compound, method, mean O 1s binding energy with a core hole [eV], range of the O 1s binding energies over the sites [eV]
3R-CuYO₂, "r2SCAN, with a core hole", 529.36, 0.00